Computed values

Crystal, Space group, System, Functional, Result, experiment
Li2TaNbO6, "R3, #146", "titanium-for-niobium substitution, 1 of 4 replaced", DFT-PBEsol, "a 5.129 Å; unit cell dimension c 13.77 Å; doped-site bond distance d_avg, averaged over the 6 nearest neighbours 1.970 Å; atomic volume change ΔΩ/Ω0 -0.484 %", -
hexagonal antiperovskite Ba3NBi, -, -, DFT-PBE, a 7.765 Å; unit cell dimension c 6.800 Å; calculated density 5.938 g/cm3; mean nearest-neighbor separation 2.952 Å; minimum atomic pair distance r_min 2.719 Å, "a = 7.611, c = 6.679 Å (2H, BaNiO3 type)"
TaMoS4, "P-6m2, #187", "bismuth-for-molybdenum substitution, 1 of 4 replaced", PBE+D3(BJ), "a 3.327 Å; unit cell dimension c 11.88 Å; doped-site bond distance d_avg, averaged over the 6 nearest neighbours 2.648 Å; atomic volume change ΔΩ/Ω0 5.261 %", -
Cr3NiSb4, "P-3m1, #164", "arsenic-for-antimony substitution (next to 6 Cr), As doping level: 25%", DFT-PBEsol, "a 3.831 Å; unit cell dimension c 11.16 Å; doped-site bond distance d_avg, averaged over the 6 nearest neighbours 2.571 Å; atomic volume change ΔΩ/Ω0 -5.245 %", -
SrMgCuSb2, "P3m1, #156", -, DFT-PBEsol, a 4.443 Å; unit cell dimension c 7.851 Å, -
GaAl2N3, "Cm, #8", -, DFT-PBE, a 16.40 Å; unit cell dimension b 3.157 Å; unit cell dimension c 5.102 Å, -
SrAu2O4, "I41/a, #88", "rubidium-for-strontium substitution, 1 of 4 replaced", DFT-r2SCAN, "a 6.303 Å; unit cell dimension c 10.23 Å; doped-site bond distance d_avg, averaged over the 8 nearest neighbours 2.801 Å; atomic volume change ΔΩ/Ω0 2.913 %", -
BaAg2SnSe4, I222, "Cd substituting for Ag, 12.5% Cd", DFT-PBE, a 7.172 Å; unit cell dimension b 7.677 Å; unit cell dimension c 8.585 Å; atomic volume change ΔΩ/Ω0 0.064 %, -